Relaxed structures from a DFT study of these cases:
- the sublimation BiF5(s) → BiF5(g); chain structure
- the sublimation 2 BiF5(s) → Bi2F10(g); chain structure
- gaseous BiF5 in the saturated vapor over solid BiF5; chain structure
- gaseous Bi2F10 in the saturated vapor over solid BiF5; chain structure
- gaseous Bi2F10, the dimer of BiF5

They can include metastable forms, forms that only their symmetry keeps from distorting, and reference structures, such as a clean host or a free molecule. Many lattices were held, and may come from another functional.

The crystal (BiF5), relaxed in rev-vdW-DF2 with the lattice free:
{"group": "I4/m", "cell": {"a": 6.533, "c": 4.331}, "sites": [["Bi", "2a", 0, 0, 0], ["F", "2b", 0, 0, 0.5], ["F", "8h", 0.0966, 0.2905, 0]]}

A free molecule (1 Bi and 5 F atoms), relaxed in rev-vdW-DF2:
6
pbc="F F F"
F -1.244 -1.456 0.621
F 1.247 -1.47 -0.581
F 1.637 1.157 0.196
F -0.855 1.17 1.398
F -0.801 0.612 -1.667
Bi 0.016 -0.012 0.034

A free molecule (1 Bi and 5 F atoms), relaxed in rev-vdW-DF2:
6
pbc="F F F"
F 0.587 0.825 1.723
F 1.192 1.256 -1.007
F 1.001 -1.556 -0.755
F -1.588 0.731 -0.968
F -1.192 -1.256 1.007
Bi 0 0 0

A free molecule (2 Bi and 10 F atoms), relaxed in rev-vdW-DF2:
12
pbc="F F F"
F 1.058 2.188 -2.384
F 1.515 1.976 0.483
F 3.203 0.237 -1.13
F 0.722 -0.703 -2.328
F -3.203 -0.237 1.13
F -0.722 0.703 2.328
F 0.874 -0.795 0.511
F -1.515 -1.976 -0.483
F -1.058 -2.188 2.384
F -0.874 0.795 -0.511
Bi 1.269 0.723 -1.047
Bi -1.269 -0.723 1.047
